Computed values

Within r2SCAN+rVV10 on rescaled rev-vdW-DF2 geometries, Ru substituting for one Ir atom at a depth of 2.3 Å in Al/Ir-terminated IrAl(110) (remark: the same calculation in rev-vdW-DF2 missed its lab check on pure metals) is found to have a substitution energy (Ru taken from solid Ru, Ir returned to solid Ir) of 0.36 eV and a segregation energy (from the like site 4.4 Å deep, negative if this site is favored) of 0.21 eV.
The etch step *NbOCl2 + *Cl → NbOCl3(g) (the Nb is an adatom, and takes Cl from the terrace) on Nb(110) bearing 4.9 terrace Cl per nm² (1.23 nm² supercell) was studied in r2SCAN+rVV10 (remark: not checked against measurements), where its desorption energy of the gaseous product equals 5.19 eV.
a (Ga2Al)≡N• dangling bond near the Si3N4/polar Al0.25Ga0.75N interfaces (1.0 Å into the Al0.25Ga0.75N from interface 2, the N face, (000-1), of Al0.25Ga0.75N against Si3N4, total charge 0, reaction: N-H + H′2 → N-H′ + HH′) was studied in r2SCAN + transition-state theory with a kT/h prefactor (remark: one path at one site in one model; an end point may not be fully relaxed; more than one step, with one saddle converged; not checked against measurements), where its log10 of the zero-point-corrected forward rate per second (at 125 °C) equals -6.8 and its log10 of the zero-point-corrected forward rate per second (at 400 °C) equals 1.5.
Within HSE06, Mg_Sn in rutile O2Sn (charge +1, spin 3/2, about Cs symmetry, nucleus: O with 2 Sn at 2.16 to 2.18 Å and 1 Mg at 2.22 Å, with the most spin, mean of 3 alike) (remark: a lower, rearranged state exists; the ground state is unsure) is found to have a principal ¹⁷O hyperfine value (smallest in size) of 27.0 MHz, a principal ¹⁷O hyperfine value (middle in size) of 27.4 MHz, a principal ¹⁷O hyperfine value (largest in size) of -106 MHz and a core-polarization part of the isotropic ¹⁷O hyperfine coupling of 38.5 MHz.
Within B2GP-PLYP-D3(BJ)//ωB97X-D3(BJ), gaseous Sn(OtBu)3 (name: tris(tert-butoxo)tin) (remark: not checked against measurements) is found to have a vertical ionization energy of 7.62 eV, an adiabatic ionization energy of 6.75 eV, a vertical electron affinity of 2.13 eV, an adiabatic electron affinity of 2.96 eV and an anion vertical detachment energy of 3.42 eV.
The band of the bend of NH bonded to Al and Hf (the higher in wavenumber of 2 such; one mode per cell) at the reacting site after the step N-H* + Hf(NEtMe)4 → N-Hf(NEtMe)3* + HNEtMe on saturated AlN(10-10) with one Al–NH2 bond per topmost Al and one N–H bond per topmost N (0.9 nm² surface cell) was studied in PBEsol (remark: the product may have lower forms), where its harmonic wavenumber equals 921 cm-1.
A Zn atom (bonded to 4 O at 1.91 to 2.04 Å) in amorphous In-Ga-Zn-O (In:Ga:Zn = 1:3:6) (defect-free, melt-quenched sample 1) was studied in r2SCAN with semicore states (remark: such values missed their lab check; a learned potential made the glass), where its quadrupole coupling C_Q of ⁶⁷Zn equals 20.5 MHz.
Si–Si oxidation in Si(SiH3)(OH)2–SiH3 (Si cluster model) by CH3COOOH(aq) (stepwise oxidative pathway, 1 M etchant, 3 added explicit waters) was studied in PBE0-D3(BJ)/SMD//B3LYP-D4 (remark: this method missed its lab check; the change with temperature is unreliable), where its log10 of the Eyring rate per bond in s⁻¹ (80 °C, 1 mol/L of etchant) equals 0.9.
Within PBE0-D3(BJ)//ωB97X-D3(BJ), the gas-phase dissociative ionization e⁻ + AlMe(OiPr) → AlMe⁺ + OiPr + 2 e⁻ (remark: not checked against measurements) is found to have a thermochemical threshold energy at 0 K of 11.04 eV.
Within HSE06, Ru_i in monoclinic HfO2 (charge -1, spin 1/2, about C1 symmetry, nucleus: O with 3 Hf at 2.06 to 2.14 Å, 2.83 Å from the atom with the most spin) (remark: this charge is never the stable one) is found to have a net p spin on the atom (in its PAW sphere) of 0.015 electrons.
Within r2SCAN+rVV10, wurtzite-structure AlN containing 16.7 at.% indium and 16.7 at.% gadolinium relative to total cations (0 GPa, Al32In8Gd8N48 quasirandom supercell, single configuration) is found to have a mean Born effective charge of Al (perpendicular to c) of 2.61 e, a mean Born effective charge of Al (along c) of 2.73 e, a mean Born effective charge of In (perpendicular to c) of 2.70 e, a mean Born effective charge of In (along c) of 2.93 e, a mean Born effective charge of Gd (perpendicular to c) of 3.18 e and a mean Born effective charge of Gd (along c) of 3.32 e.
Within ωB97X-D3(BJ), the abstraction TS for SiHCl3(g) + CH3(g) → SiCl3(g) + CH4(g) (reaction path with spin multiplicity 2) is found to have a Si-H distance (breaking bond) of 1.58 Å, a Si-H Mayer bond order (breaking bond) of 0.73, a C-H distance (forming bond) of 1.58 Å and a C-H Mayer bond order (forming bond) of 0.28.